Simulation summary

When Rb2MgCl2Br2 (space group I4/mmm) is calculated with r²SCAN, the directional harmonic mean hole mass ⟨1/m_h*⟩⁻¹ is 1.947 mₑ, the isotropic shear modulus μ (Hill approximation) is 10.15 GPa, the isotropic Young's modulus in the Voigt–Reuss–Hill (VRH) scheme is 26.39 GPa, the elastic constant C11 is 43.13 GPa and the elastic constant C12 is 14.76 GPa.